Relaxed structures from a DFT study of interstitial C at the prismatic ⟨a⟩ edge dislocation in Zr (P63/mmc)

They can include metastable forms and reference structures, such as a clean host or a free molecule. Learned potentials proposed many of the starting structures, and made any amorphous part.

The defect in the dipole's cell (CZr648), relaxed in PBEsol with the first 422 atoms held:
649
Lattice="42.8226 0 0 1.4974 33.2304 0 0 0 10.2462" pbc="T T T"
Zr 42.098 1.768 0.001
Zr 2.595 1.905 0.001
Zr 5.899 1.98 0.001
Zr 9.207 1.999 0
Zr 12.515 1.992 0
Zr 15.815 1.95 0.001
Zr 37.131 4.336 0.002
Zr 40.414 4.427 0.001
Zr 20.778 4.509 0.001
Zr 0.894 4.551 0.001
Zr 17.471 4.646 0.001
Zr 4.231 4.682 0.001
Zr 7.544 4.727 0
Zr 10.853 4.735 0
Zr 14.162 4.714 0.001
Zr 28.981 7.032 0.002
Zr 32.212 7.011 0.002
Zr 35.45 7.041 0.002
Zr 25.745 7.098 0.002
Zr 38.702 7.116 0.001
Zr 22.488 7.199 0.002
Zr 41.988 7.227 0.001
Zr 19.185 7.325 0.002
Zr 2.51 7.369 0
Zr 5.886 7.537 -0.001
Zr 15.815 7.493 0.002
Zr 9.193 7.571 0
Zr 12.492 7.559 0
Zr 27.467 9.833 0.002
Zr 30.615 9.784 0.002
Zr 33.768 9.786 0.002
Zr 36.917 9.84 0.002
Zr 24.33 9.92 0.002
Zr 40.05 9.937 0.001
Zr 21.213 10.041 0.002
Zr 43.151 10.082 0
Zr 18.153 10.219 0.001
Zr 3.355 10.304 0
Zr 6.324 10.525 0
Zr 15.158 10.459 0
Zr 9.267 10.57 -0.001
Zr 12.204 10.558 0.001
Zr 29.077 12.608 0.002
Zr 32.178 12.577 0.002
Zr 35.278 12.61 0.002
Zr 25.98 12.685 0.002
Zr 38.373 12.695 0.002
Zr 22.896 12.801 0.002
Zr 41.447 12.831 0.001
Zr 1.659 13.036 0
Zr 19.847 12.976 0.001
Zr 4.687 13.236 0
Zr 16.818 13.181 0.001
Zr 7.727 13.33 0
Zr 10.751 13.344 0
Zr 13.777 13.309 0.001
Zr 36.757 15.468 0.002
Zr 24.507 15.57 0.001
Zr 39.818 15.588 0.002
Zr 21.46 15.733 0.001
Zr 42.86 15.772 0.001
Zr 18.414 15.911 0.001
Zr 3.085 15.954 0
Zr 15.351 16.044 0
Zr 6.154 16.076 0
Zr 9.221 16.135 0
Zr 12.281 16.124 0
Zr 41.251 18.511 0.001
Zr 1.485 18.677 0.001
Zr 19.999 18.65 0.001
Zr 4.565 18.797 0
Zr 16.923 18.771 0
Zr 7.654 18.88 0
Zr 10.747 18.906 0
Zr 13.839 18.861 0
Zr 42.685 21.39 0.002
Zr 2.952 21.513 0.001
Zr 18.519 21.497 0
Zr 6.061 21.604 0
Zr 12.302 21.647 0
Zr 15.416 21.59 0
Zr 9.18 21.653 0
Zr 1.312 24.213 0.001
Zr 4.434 24.31 0.001
Zr 17.028 24.303 0
Zr 7.579 24.374 0
Zr 10.735 24.395 0
Zr 13.888 24.37 0
Zr 2.624 26.989 0.001
Zr 5.873 27.066 0.001
Zr 9.109 27.109 0
Zr 12.341 27.111 0
Zr 15.57 27.069 0
Zr 43.692 29.613 0.001
Zr 4.163 29.723 0.001
Zr 17.263 29.738 0
Zr 7.441 29.791 0
Zr 10.717 29.817 0
Zr 13.992 29.8 0
Zr 2.478 32.367 0.001
Zr 5.774 32.464 0.001
Zr 9.064 32.509 0
Zr 12.359 32.514 0
Zr 15.648 32.483 0.001
Zr 40.465 0.885 2.563
Zr 0.959 1.019 2.562
Zr 17.437 1.04 2.562
Zr 4.252 1.104 2.562
Zr 7.548 1.144 2.562
Zr 10.858 1.146 2.562
Zr 14.158 1.115 2.562
Zr 38.778 3.525 2.563
Zr 42.074 3.641 2.563
Zr 19.111 3.702 2.562
Zr 2.565 3.772 2.562
Zr 5.868 3.815 2.562
Zr 9.192 3.811 2.562
Zr 12.52 3.81 2.562
Zr 15.829 3.793 2.562
Zr 33.822 6.127 2.563
Zr 24.126 6.227 2.563
Zr 37.06 6.177 2.563
Zr 20.871 6.325 2.563
Zr 40.314 6.259 2.563
Zr 0.78 6.364 2.562
Zr 4.149 6.444 2.561
Zr 7.514 6.436 2.561
Zr 10.855 6.436 2.562
Zr 14.204 6.439 2.563
Zr 17.565 6.43 2.563
Zr 32.183 8.837 2.564
Zr 25.886 8.916 2.563
Zr 29.029 8.854 2.564
Zr 35.339 8.866 2.564
Zr 38.481 8.937 2.563
Zr 22.765 9.011 2.563
Zr 41.598 9.038 2.562
Zr 19.672 9.122 2.563
Zr 1.852 9.156 2.561
Zr 7.788 9.242 2.561
Zr 10.742 9.245 2.56
Zr 13.693 9.245 2.559
Zr 4.849 9.253 2.56
Zr 16.643 9.253 2.563
Zr 27.494 11.63 2.563
Zr 30.61 11.58 2.564
Zr 33.733 11.583 2.563
Zr 36.851 11.641 2.563
Zr 24.39 11.719 2.563
Zr 39.957 11.738 2.563
Zr 21.299 11.835 2.563
Zr 43.042 11.869 2.562
Zr 3.256 12.031 2.561
Zr 18.245 11.991 2.562
Zr 6.252 12.135 2.561
Zr 9.245 12.12 2.561
Zr 12.247 12.128 2.562
Zr 15.234 12.129 2.562
Zr 32.161 14.324 2.564
Zr 25.983 14.445 2.563
Zr 29.068 14.361 2.563
Zr 35.254 14.362 2.564
Zr 38.341 14.453 2.564
Zr 22.905 14.56 2.562
Zr 41.419 14.58 2.563
Zr 19.847 14.716 2.562
Zr 1.649 14.751 2.562
Zr 4.686 14.91 2.562
Zr 16.806 14.877 2.562
Zr 7.721 14.977 2.562
Zr 10.741 14.984 2.562
Zr 13.764 14.97 2.562
Zr 39.817 17.304 2.563
Zr 21.44 17.472 2.562
Zr 42.862 17.494 2.562
Zr 18.396 17.64 2.562
Zr 3.083 17.668 2.562
Zr 6.146 17.778 2.561
Zr 9.209 17.829 2.561
Zr 12.265 17.821 2.561
Zr 15.333 17.754 2.562
Zr 41.238 20.234 2.563
Zr 1.455 20.429 2.563
Zr 16.929 20.532 2.562
Zr 4.534 20.555 2.562
Zr 7.631 20.631 2.562
Zr 13.832 20.615 2.561
Zr 10.731 20.654 2.562
Zr 42.577 23.181 2.563
Zr 2.863 23.314 2.562
Zr 6 23.404 2.562
Zr 12.303 23.443 2.561
Zr 15.45 23.387 2.561
Zr 9.15 23.45 2.561
Zr 43.78 26.027 2.563
Zr 4.234 26.131 2.562
Zr 17.187 26.119 2.561
Zr 7.483 26.199 2.562
Zr 10.718 26.221 2.562
Zr 13.95 26.192 2.561
Zr 2.528 28.824 2.562
Zr 5.808 28.908 2.562
Zr 15.611 28.906 2.561
Zr 9.079 28.956 2.562
Zr 12.346 28.957 2.561
Zr 43.67 31.486 2.562
Zr 4.143 31.59 2.562
Zr 17.265 31.596 2.562
Zr 7.425 31.656 2.562
Zr 10.708 31.683 2.562
Zr 13.991 31.662 2.562
Zr 42.098 1.768 5.124
Zr 2.595 1.905 5.124
Zr 5.899 1.98 5.124
Zr 9.207 1.999 5.123
Zr 12.515 1.992 5.123
Zr 15.815 1.95 5.124
Zr 37.131 4.336 5.125
Zr 40.414 4.427 5.124
Zr 20.778 4.509 5.124
Zr 0.894 4.551 5.124
Zr 17.471 4.646 5.124
Zr 4.231 4.682 5.124
Zr 7.544 4.728 5.123
Zr 10.853 4.735 5.123
Zr 14.162 4.714 5.124
Zr 28.981 7.032 5.125
Zr 32.212 7.011 5.125
Zr 35.45 7.041 5.125
Zr 25.745 7.098 5.125
Zr 38.702 7.116 5.125
Zr 22.489 7.199 5.125
Zr 41.988 7.227 5.124
Zr 19.185 7.325 5.125
Zr 2.51 7.369 5.123
Zr 5.886 7.537 5.122
Zr 15.815 7.493 5.125
Zr 9.193 7.571 5.123
Zr 12.492 7.559 5.123
Zr 27.467 9.833 5.125
Zr 30.615 9.784 5.125
Zr 33.768 9.786 5.125
Zr 36.917 9.84 5.125
Zr 24.33 9.92 5.125
Zr 40.05 9.937 5.124
Zr 21.213 10.041 5.125
Zr 43.151 10.082 5.123
Zr 18.153 10.219 5.124
Zr 3.355 10.304 5.123
Zr 6.324 10.525 5.123
Zr 15.158 10.459 5.123
Zr 9.267 10.57 5.123
Zr 12.204 10.558 5.124
Zr 29.077 12.608 5.125
Zr 32.178 12.577 5.125
Zr 35.278 12.609 5.125
Zr 25.98 12.685 5.125
Zr 38.373 12.694 5.125
Zr 22.896 12.801 5.125
Zr 41.447 12.831 5.124
Zr 1.659 13.036 5.123
Zr 19.847 12.975 5.125
Zr 4.687 13.236 5.123
Zr 16.818 13.181 5.124
Zr 7.727 13.33 5.123
Zr 10.75 13.344 5.123
Zr 13.776 13.309 5.124
Zr 36.757 15.468 5.125
Zr 24.507 15.57 5.124
Zr 39.818 15.588 5.125
Zr 21.46 15.733 5.124
Zr 42.86 15.772 5.124
Zr 18.414 15.911 5.124
Zr 3.085 15.954 5.123
Zr 15.351 16.044 5.124
Zr 6.154 16.076 5.123
Zr 9.221 16.135 5.123
Zr 12.281 16.124 5.123
Zr 41.251 18.511 5.124
Zr 1.485 18.677 5.124
Zr 19.999 18.65 5.124
Zr 4.565 18.797 5.123
Zr 16.923 18.771 5.124
Zr 7.654 18.88 5.123
Zr 10.747 18.906 5.123
Zr 13.839 18.861 5.123
Zr 42.685 21.39 5.125
Zr 2.952 21.513 5.124
Zr 18.519 21.497 5.123
Zr 6.061 21.604 5.123
Zr 12.302 21.647 5.123
Zr 15.416 21.59 5.123
Zr 9.18 21.653 5.123
Zr 1.312 24.213 5.125
Zr 4.434 24.31 5.124
Zr 17.028 24.303 5.123
Zr 7.579 24.374 5.123
Zr 10.735 24.395 5.123
Zr 13.888 24.37 5.123
Zr 2.624 26.989 5.124
Zr 5.873 27.066 5.124
Zr 9.109 27.109 5.123
Zr 12.341 27.111 5.123
Zr 15.57 27.069 5.123
Zr 43.693 29.613 5.124
Zr 4.163 29.723 5.124
Zr 17.263 29.738 5.123
Zr 7.441 29.791 5.123
Zr 10.717 29.817 5.123
Zr 13.992 29.8 5.123
Zr 2.478 32.367 5.124
Zr 5.774 32.464 5.124
Zr 9.064 32.509 5.124
Zr 12.359 32.514 5.123
Zr 15.648 32.483 5.124
Zr 40.465 0.885 7.686
Zr 0.959 1.019 7.685
Zr 17.437 1.04 7.685
Zr 4.252 1.104 7.685
Zr 7.547 1.144 7.685
Zr 10.857 1.146 7.685
Zr 14.158 1.115 7.685
Zr 38.778 3.526 7.686
Zr 42.074 3.641 7.686
Zr 19.111 3.702 7.685
Zr 2.565 3.772 7.686
Zr 5.868 3.815 7.685
Zr 9.192 3.811 7.685
Zr 12.52 3.81 7.685
Zr 15.829 3.793 7.685
Zr 33.822 6.127 7.686
Zr 24.126 6.227 7.686
Zr 37.06 6.177 7.686
Zr 20.871 6.325 7.686
Zr 40.314 6.259 7.686
Zr 0.78 6.364 7.685
Zr 4.149 6.444 7.684
Zr 7.513 6.436 7.684
Zr 10.855 6.436 7.685
Zr 14.203 6.439 7.686
Zr 17.565 6.43 7.686
Zr 32.183 8.837 7.687
Zr 25.886 8.916 7.686
Zr 29.029 8.854 7.687
Zr 35.339 8.866 7.687
Zr 38.481 8.937 7.686
Zr 22.765 9.011 7.686
Zr 41.598 9.038 7.685
Zr 19.672 9.122 7.686
Zr 1.852 9.156 7.684
Zr 7.788 9.242 7.684
Zr 10.742 9.245 7.683
Zr 13.693 9.245 7.682
Zr 4.849 9.253 7.683
Zr 16.643 9.253 7.686
Zr 27.495 11.63 7.686
Zr 30.61 11.58 7.687
Zr 33.733 11.583 7.687
Zr 36.851 11.641 7.686
Zr 24.39 11.719 7.686
Zr 39.957 11.738 7.686
Zr 21.299 11.835 7.686
Zr 43.042 11.869 7.685
Zr 3.256 12.031 7.684
Zr 18.245 11.991 7.685
Zr 6.252 12.135 7.684
Zr 9.245 12.12 7.684
Zr 12.247 12.129 7.685
Zr 15.234 12.129 7.685
Zr 32.161 14.324 7.687
Zr 25.983 14.445 7.686
Zr 29.068 14.36 7.687
Zr 35.254 14.362 7.687
Zr 38.341 14.453 7.687
Zr 22.905 14.56 7.686
Zr 41.419 14.58 7.686
Zr 19.847 14.716 7.685
Zr 1.649 14.751 7.685
Zr 4.686 14.91 7.685
Zr 16.806 14.877 7.685
Zr 7.721 14.977 7.685
Zr 10.741 14.984 7.685
Zr 13.764 14.969 7.685
Zr 39.817 17.304 7.686
Zr 21.44 17.472 7.685
Zr 42.862 17.494 7.685
Zr 18.396 17.64 7.685
Zr 3.083 17.668 7.685
Zr 6.146 17.778 7.684
Zr 9.209 17.829 7.684
Zr 12.265 17.821 7.684
Zr 15.333 17.754 7.685
Zr 41.238 20.234 7.686
Zr 1.455 20.429 7.686
Zr 16.929 20.532 7.684
Zr 4.534 20.555 7.685
Zr 7.631 20.631 7.685
Zr 13.832 20.615 7.684
Zr 10.731 20.654 7.685
Zr 42.577 23.181 7.686
Zr 2.863 23.314 7.685
Zr 6 23.404 7.685
Zr 12.303 23.443 7.684
Zr 15.45 23.387 7.684
Zr 9.15 23.45 7.684
Zr 43.78 26.027 7.686
Zr 4.234 26.131 7.685
Zr 17.187 26.119 7.684
Zr 7.483 26.199 7.685
Zr 10.719 26.221 7.684
Zr 13.95 26.192 7.684
Zr 2.528 28.824 7.685
Zr 5.808 28.908 7.685
Zr 15.611 28.906 7.684
Zr 9.079 28.956 7.684
Zr 12.346 28.957 7.685
Zr 43.67 31.486 7.686
Zr 4.143 31.59 7.685
Zr 17.265 31.596 7.685
Zr 7.425 31.656 7.685
Zr 10.708 31.683 7.685
Zr 13.991 31.662 7.685
Zr 32.233 1.55 0.001
Zr 25.671 1.624 0.001
Zr 28.948 1.566 0.003
Zr 35.516 1.588 0
Zr 38.799 1.66 0.001
Zr 19.103 1.845 0
Zr 27.326 4.315 0
Zr 30.589 4.272 0.001
Zr 33.858 4.282 0.002
Zr 24.056 4.398 0.001
Zr 30.637 15.4 0.002
Zr 33.694 15.4 0.003
Zr 27.569 15.461 0.002
Zr 29.132 18.245 0.001
Zr 32.16 18.232 0.001
Zr 26.09 18.334 0.001
Zr 35.179 18.251 0.002
Zr 38.215 18.342 0.001
Zr 23.053 18.491 0.001
Zr 30.652 21.072 0.004
Zr 36.64 21.096 0
Zr 24.652 21.221 0.004
Zr 39.641 21.227 0.004
Zr 21.605 21.376 0.001
Zr 29.202 23.912 0.015
Zr 26.256 23.958 0.013
Zr 35.088 23.984 0.012
Zr 38.035 23.975 0.005
Zr 23.226 24.096 0.003
Zr 41.048 24.1 0.003
Zr 20.144 24.205 0.001
Zr 25.334 26.784 0.011
Zr 28.742 26.765 0.005
Zr 32.112 26.775 0.017
Zr 35.494 26.793 0.017
Zr 38.832 26.787 0.005
Zr 22.053 26.893 0.003
Zr 42.17 26.888 0.001
Zr 18.802 26.992 0
Zr 27.084 29.421 0.001
Zr 30.429 29.402 0.003
Zr 33.789 29.411 0.001
Zr 37.093 29.424 0.002
Zr 23.811 29.52 0.002
Zr 40.383 29.481 0.001
Zr 20.531 29.641 0
Zr 35.406 32.097 0.002
Zr 38.694 32.145 0.002
Zr 25.494 32.181 0
Zr 41.986 32.234 0.001
Zr 22.212 32.292 0.001
Zr 18.927 32.407 0.001
Zr 27.286 0.748 2.561
Zr 30.586 0.723 2.562
Zr 33.879 0.731 2.562
Zr 24.009 0.815 2.56
Zr 37.167 0.784 2.562
Zr 20.721 0.93 2.561
Zr 28.945 3.429 2.564
Zr 32.221 3.419 2.561
Zr 25.672 3.485 2.56
Zr 35.497 3.451 2.563
Zr 22.399 3.578 2.562
Zr 30.589 6.119 2.563
Zr 27.36 6.155 2.563
Zr 30.621 17.1 2.562
Zr 33.684 17.097 2.563
Zr 27.551 17.171 2.562
Zr 36.753 17.172 2.563
Zr 24.487 17.297 2.562
Zr 29.121 19.901 2.565
Zr 32.15 19.874 2.564
Zr 35.174 19.905 2.563
Zr 26.079 20.024 2.562
Zr 38.214 20.022 2.563
Zr 23.052 20.226 2.562
Zr 20.008 20.408 2.562
Zr 27.724 22.745 2.565
Zr 30.683 22.651 2.577
Zr 33.621 22.652 2.563
Zr 36.561 22.73 2.564
Zr 24.741 22.987 2.564
Zr 39.538 22.975 2.566
Zr 21.692 23.166 2.563
Zr 18.584 23.294 2.562
Zr 27.1 25.716 2.586
Zr 30.458 25.658 2.59
Zr 33.782 25.653 2.592
Zr 37.082 25.707 2.575
Zr 23.742 25.887 2.572
Zr 40.458 25.893 2.567
Zr 20.442 26.014 2.563
Zr 28.764 28.519 2.563
Zr 32.107 28.504 2.568
Zr 35.407 28.509 2.563
Zr 25.463 28.573 2.56
Zr 38.719 28.562 2.563
Zr 22.156 28.707 2.562
Zr 42.052 28.706 2.563
Zr 18.878 28.819 2.562
Zr 33.739 31.234 2.555
Zr 27.127 31.27 2.554
Zr 30.428 31.267 2.568
Zr 37.047 31.261 2.563
Zr 40.349 31.347 2.563
Zr 23.833 31.375 2.561
Zr 20.54 31.498 2.562
Zr 25.665 1.632 5.123
Zr 28.947 1.557 5.123
Zr 32.238 1.557 5.124
Zr 35.519 1.589 5.123
Zr 22.392 1.721 5.122
Zr 38.8 1.66 5.124
Zr 19.102 1.845 5.123
Zr 27.324 4.314 5.124
Zr 30.591 4.271 5.125
Zr 33.859 4.283 5.125
Zr 24.055 4.4 5.124
Zr 30.637 15.401 5.124
Zr 33.694 15.401 5.125
Zr 27.57 15.462 5.125
Zr 29.135 18.247 5.123
Zr 32.157 18.236 5.123
Zr 26.093 18.334 5.126
Zr 35.176 18.253 5.125
Zr 38.214 18.342 5.125
Zr 23.053 18.49 5.125
Zr 27.659 21.084 5.123
Zr 30.65 21.101 5.129
Zr 33.651 21.099 5.123
Zr 36.638 21.096 5.125
Zr 24.652 21.217 5.126
Zr 39.641 21.226 5.126
Zr 21.605 21.374 5.124
Zr 26.247 23.967 5.135
Zr 29.187 23.966 5.087
Zr 32.148 23.982 5.104
Zr 35.096 23.991 5.138
Zr 38.037 23.971 5.13
Zr 23.225 24.088 5.124
Zr 41.047 24.099 5.127
Zr 20.146 24.204 5.125
Zr 25.371 26.799 5.128
Zr 28.754 26.782 5.112
Zr 32.108 26.792 5.124
Zr 35.461 26.797 5.131
Zr 38.823 26.788 5.127
Zr 22.055 26.895 5.124
Zr 42.17 26.888 5.126
Zr 18.802 26.991 5.124
Zr 27.09 29.436 5.12
Zr 30.423 29.438 5.104
Zr 33.781 29.427 5.121
Zr 37.091 29.423 5.125
Zr 23.818 29.518 5.123
Zr 40.381 29.48 5.124
Zr 20.534 29.641 5.123
Zr 28.763 32.113 5.119
Zr 32.106 32.085 5.122
Zr 35.406 32.097 5.121
Zr 38.694 32.146 5.124
Zr 25.494 32.182 5.118
Zr 41.987 32.233 5.125
Zr 22.211 32.291 5.122
Zr 18.926 32.407 5.124
Zr 30.584 0.728 7.682
Zr 33.879 0.73 7.683
Zr 24.007 0.816 7.681
Zr 27.284 0.753 7.681
Zr 37.167 0.783 7.686
Zr 20.719 0.931 7.684
Zr 28.944 3.429 7.682
Zr 32.223 3.42 7.687
Zr 25.67 3.486 7.686
Zr 35.497 3.451 7.686
Zr 22.399 3.578 7.685
Zr 30.589 6.119 7.686
Zr 27.36 6.155 7.686
Zr 30.621 17.096 7.686
Zr 33.684 17.094 7.686
Zr 27.551 17.17 7.686
Zr 36.753 17.171 7.686
Zr 24.486 17.298 7.685
Zr 29.125 19.897 7.682
Zr 32.146 19.867 7.68
Zr 35.174 19.904 7.685
Zr 26.08 20.03 7.686
Zr 38.214 20.023 7.686
Zr 23.053 20.228 7.686
Zr 20.009 20.408 7.685
Zr 30.679 22.616 7.689
Zr 33.615 22.654 7.676
Zr 36.558 22.731 7.686
Zr 27.735 22.75 7.675
Zr 24.748 22.991 7.689
Zr 39.538 22.973 7.691
Zr 21.695 23.166 7.686
Zr 18.584 23.294 7.685
Zr 27.071 25.72 7.687
Zr 30.457 25.68 7.739
Zr 33.786 25.659 7.701
Zr 37.076 25.707 7.692
Zr 23.743 25.889 7.681
Zr 40.455 25.891 7.687
Zr 20.443 26.014 7.686
Zr 28.818 28.5 7.676
Zr 32.04 28.496 7.678
Zr 35.41 28.508 7.685
Zr 25.448 28.575 7.685
Zr 38.718 28.56 7.686
Zr 22.155 28.707 7.684
Zr 42.051 28.706 7.686
Zr 18.879 28.819 7.684
Zr 33.752 31.247 7.682
Zr 27.111 31.284 7.679
Zr 30.42 31.277 7.656
Zr 37.049 31.263 7.684
Zr 40.347 31.347 7.686
Zr 23.828 31.378 7.683
Zr 20.54 31.499 7.685
C 30.425 27.544 8.959
Zr 22.395 1.72 10.245
Zr 27.661 21.082 10.242
Zr 33.654 21.09 10.242
Zr 32.145 23.922 10.24
Zr 28.779 32.119 10.243
Zr 32.092 32.093 10.242
